Computed values

SnZnSSe (P3m1) (+2% isotropic strain within the (0001) plane) was studied in r²SCAN+rVV10 (remark: doubtful), where its average electron effective mass equals 0.16 mₑ.

C2H6Zn (P21/c) was studied in LDA, where its average electron effective mass equals 1.04 mₑ.

Within AM05, MgZn3Hg2S6 (P1) is found to have an average electron effective mass of 0.15 mₑ.

tetragonal WO3 (P4/ncc) (+1.5% [001] uniaxial strain, lateral dimensions fixed) was studied in r2SCAN (remark: doubtful), where its average electron effective mass equals 0.30 mₑ. Measurements on unstrained WO3 (P21/c) find an electron mass of 0.9 m_e (298 K, approximate value).

KNaTa2O6 (Amm2) was studied in PBEsol (remark: doubtful), where its average electron effective mass equals 0.39 mₑ.

Within r2SCAN, Ag3InAl2Se6 (I-4) is found to have an average electron effective mass of 0.14 mₑ.

BaLiSeF (P4/nmm) was studied in HSE06, where its average electron effective mass equals 0.59 mₑ.

Within OFR2, Rb2MgF2I2 (I4/mmm) is found to have an average electron effective mass of 0.40 mₑ.

Within r²SCAN+D3(BJ), C17H22B10 (P-1) (pressurized to 1 GPa) (remark: doubtful) is found to have an average electron effective mass of 4.02 mₑ.

Within PBEsol, HfGa2F8 (C2/m) (remark: doubtful) is found to have an average electron effective mass of 1.04 mₑ.

Within SCAN+rVV10, Li2SnGeS4 (Cm) (-1.5% (100) biaxial strain, out-of-plane dimension fixed) (remark: doubtful) is found to have an average electron effective mass of 0.48 mₑ.

Within r2SCAN, Li2MnSnSe4 (I-4) is found to have an average electron effective mass of 0.67 mₑ.

Within HSE06+D3(BJ), C6H6BrN (P21/m) (pressurized to 1.5 GPa) (remark: doubtful) is found to have an average electron effective mass of 2.79 mₑ.

MgGeTeO6 (P312) was studied in SCAN, where its average electron effective mass equals 0.37 mₑ.

C6N6O3 (P21) (at 4 GPa) was studied in HISS, where its average electron effective mass equals 1.89 mₑ.

SnGe3Se2Te2 (R3m) (-2.25% [1-100] uniaxial strain, lateral dimensions fixed) was studied in rev-vdW-DF2 (remark: doubtful: the gap is so narrow that the bands may be inverted), where its average electron effective mass equals 0.25 mₑ.

Within HSE06, MgCd3Zn2S6 (P3m1) (-3% (11-20) biaxial strain, out-of-plane dimension fixed) is found to have an average electron effective mass of 0.22 mₑ.

InGa3Al3As7 (R3m) (-2.25% (0001) biaxial strain, out-of-plane dimension fixed) was studied in HSE06, where its average electron effective mass equals 0.10 mₑ.

GeSi4C5 (P3m1) was studied in r2SCAN, where its average electron effective mass equals 0.36 mₑ.

Rb3TcO4 (I-42m) (+2% [100] uniaxial strain, lateral dimensions fixed) was studied in HLE17, where its average electron effective mass equals 2.85 mₑ.

Within HSE06, Ag3AsS4 (Pmn21) (+4.5% shear strain between [100] and [010]) is found to have an average electron effective mass of 0.21 mₑ.

Rb3CoH6 (Fm-3m) was studied in MS2, where its average electron effective mass equals 0.79 mₑ.

LuSiO (R-3m) was studied in HSE06 (remark: doubtful), where its average electron effective mass equals 0.83 mₑ.

BaCaMg4As4 (Cmme) was studied in PBEsol (remark: doubtful: the gap is so narrow that the bands may be inverted), where its average electron effective mass equals 0.25 mₑ.

Within SG4, CsHgNO3Cl2 (P63/mmc) (remark: doubtful: it relaxed to a cell whose proportions differ from the given one's by over 8%) is found to have an average electron effective mass of 1.02 mₑ.

Rb2MgCdF6 (Fm-3m) (+2% isotropic strain within the (001) plane) was studied in HSE06, where its average electron effective mass equals 0.53 mₑ.

TlAuCdS2 (P2/c) was studied in LDA, where its average electron effective mass equals 0.34 mₑ.

Within mBJ, Zn3CrO6 (R3) is found to have an average electron effective mass of 1.10 mₑ.

Within vdW-DF3-opt1, Li2PdS2 (Cmc21) is found to have an average electron effective mass of 0.64 mₑ.

InSc3N4 (Imm2) was studied in r2SCAN, where its average electron effective mass equals 0.65 mₑ.

Within r2SCAN, BaGe2O5 (C2/m) is found to have an average electron effective mass of 0.36 mₑ.

Within r2SCAN, Cs4TaNb3N8 (P-4) is found to have an average electron effective mass of 0.43 mₑ.